Computed values

PBEsol run on MgAg2TeSe4 in Imma, (110) surface, 13.9 Å film finished: DOS within ~0.2 eV of EF = 0.414 states/eV per atom